First-principles data

## NiBiO4 (I4_1md), (110) slab, 4.7 Å thin film
PBEsol+DMFT results
largest lasting moment of a d shell in the paramagnet: 0.967 μB
largest instantaneous moment of a d shell: 1.370 μB

## HfZrMoZn (F-43m), (110) slab, 4.7 Å thin film
PBEsol+DMFT results
largest lasting moment of a d shell in the paramagnet: 0.160 μB
largest instantaneous moment of a d shell: 1.770 μB
mass enhancement of the quasiparticles: 1.039

## Zr2TiCo3Cu6 (Fmmm)
PBEsol+DMFT results
largest lasting moment of a d shell in the paramagnet: 0.084 μB
largest instantaneous moment of a d shell: 1.634 μB
mass enhancement of the quasiparticles: 1.129

## ordered Hf0.25Zr0.5Ti0.25N (P4mm), point defect W(Zr) (site 1 of 2), 1 in every 8 substituted
PBEsol+DMFT results
largest lasting moment of a d shell in the paramagnet: 0.133 μB
largest instantaneous moment of a d shell: 1.444 μB

## Fe7PtNi6 (P4/mmm), point defect Mn(Fe) (site 1 of 4), 7.14% Mn doping
PBEsol+DMFT results
largest lasting moment of a d shell in the paramagnet: 3.108 μB
largest instantaneous moment of a d shell: 3.390 μB

## InCdTiCl6 (P312)
PBEsol+DMFT results
largest lasting moment of a d shell in the paramagnet: 0.994 μB
largest instantaneous moment of a d shell: 1.384 μB

## Zr2Ti3CrN6 (P-1), point defect Sc(Zr), 1 in every 4 substituted
PBEsol+DMFT results
largest lasting moment of a d shell in the paramagnet: 2.121 μB
largest instantaneous moment of a d shell: 2.581 μB

## NiTe5 (P2/m)
PBEsol+DMFT results
largest lasting moment of a d shell in the paramagnet: 0.085 μB
largest instantaneous moment of a d shell: 1.011 μB
mass enhancement of the quasiparticles: 1.085

## Ru4AlGe5 (Amm2)
PBEsol+DMFT results
largest lasting moment of a d shell in the paramagnet: 0.317 μB
largest instantaneous moment of a d shell: 1.489 μB
mass enhancement of the quasiparticles: 1.332

## FeGa3 (P42/mnm)
PBEsol+DMFT results
largest lasting moment of a d shell in the paramagnet: 0.038 μB
largest instantaneous moment of a d shell: 1.667 μB

## Ni9Al2Si (P4/mmm)
PBEsol+DMFT results
largest lasting moment of a d shell in the paramagnet: 0.150 μB
largest instantaneous moment of a d shell: 1.003 μB
mass enhancement of the quasiparticles: 1.587

## RhNiP (P31m)
PBEsol+DMFT results
largest lasting moment of a d shell in the paramagnet: 0.057 μB
largest instantaneous moment of a d shell: 1.181 μB

## SrVO3 (R-3m)
PBEsol+DMFT results
largest lasting moment of a d shell in the paramagnet: 0.401 μB
largest instantaneous moment of a d shell: 1.575 μB
mass enhancement of the quasiparticles: 1.627

## elpasolite-type K2LiFeF6 (Fm-3m)
PBEsol+DMFT results
largest lasting moment of a d shell in the paramagnet: 4.802 μB
largest instantaneous moment of a d shell: 4.820 μB

## BaPdCl4 (Pbcn)
PBEsol+DMFT results
largest lasting moment of a d shell in the paramagnet: 0.025 μB
largest instantaneous moment of a d shell: 0.807 μB

## Ca3Co4Ga2 (C2/m)
PBEsol+DMFT results
largest lasting moment of a d shell in the paramagnet: 0.545 μB
largest instantaneous moment of a d shell: 1.449 μB
mass enhancement of the quasiparticles: 1.999

## CaCu3Si3GeO12 (R-3)
PBEsol+DMFT results
largest lasting moment of a d shell in the paramagnet: 0.865 μB
largest instantaneous moment of a d shell: 0.940 μB

## FeCo8 (C2/m)
PBEsol+DMFT results
largest lasting moment of a d shell in the paramagnet: 1.709 μB
largest instantaneous moment of a d shell: 2.353 μB
mass enhancement of the quasiparticles: 2.292

## MnRh4CuGa2 (P4/mmm), neutral Ga vacancy (site 1 of 2), 32-atom cell
PBEsol+DMFT results
remark: not the ground state
largest lasting moment of a d shell in the paramagnet: 3.795 μB
largest instantaneous moment of a d shell: 3.931 μB

## RuCo2Ni2 (C2/m), (100) slab, 3.6 Å thin film
PBEsol+DMFT results
largest lasting moment of a d shell in the paramagnet: 1.013 μB
largest instantaneous moment of a d shell: 1.688 μB
mass enhancement of the quasiparticles: 2.508

## ScTi4In5 (P4/mmm)
PBEsol+DMFT results
largest lasting moment of a d shell in the paramagnet: 0.448 μB
largest instantaneous moment of a d shell: 1.695 μB
mass enhancement of the quasiparticles: 1.336

## CaLaCo4 (F-43m), neutral point defect V(Ca), 24-atom supercell
PBEsol+DMFT results
largest lasting moment of a d shell in the paramagnet: 0.955 μB
largest instantaneous moment of a d shell: 1.641 μB

## Ba2CuO3 (Immm), Zr substituting for Ba, 1 in 10
PBEsol+DMFT results
largest lasting moment of a d shell in the paramagnet: 0.004 μB
largest instantaneous moment of a d shell: 0.257 μB

## MgVN2 (R-3m), (11-20) slab, 4.3 Å thin film
PBEsol+DMFT results
largest lasting moment of a d shell in the paramagnet: 0.691 μB
largest instantaneous moment of a d shell: 1.712 μB
mass enhancement of the quasiparticles: 1.657